DFT results

According to DFT-r2SCAN, neutral antisite Ca on the Sn sublattice in Ca₃Sn [P6₃/mmc] (24-atom cell) has a N(E) within ~0.4 eV of E_F of 0.643 states/eV per atom.
According to DFT-HSE06, a neutral Se vacancy (next to 1 In and 3 Ti) in CuTi4InSe8 [I-4m2] (28-atom cell) has a N(E) within ~0.4 eV of E_F of 0.034 states/eV per atom, a spin polarization near the Fermi level of 89.70 %, a total magnetic moment per cell of 8 μ_B and a max. atomic spin moment m_s of 0.925 μ_B.
According to r2SCAN+SOC, MnFe₄Pt₄Ni [P4mm] (remark: not the ground state) has a N(E) within ~0.4 eV of E_F of 0.630 states/eV per atom, a max. atomic spin moment m_s of 3.851 μ_B and a largest absolute orbital contribution to an atom's magnetic moment of 0.061 μ_B.
According to DFT-PBEsol, Ti₄IrAg [P4/mmm] has a N(E) within ~0.4 eV of E_F of 0.597 states/eV per atom.